Simulation summary

Compound	Symmetry	Functional	Remark	Energy of formation [eV/atom]
HfZr2S6	P-3m1	LDA	doubtful: it includes the strain energy of another functional's geometry	-1.59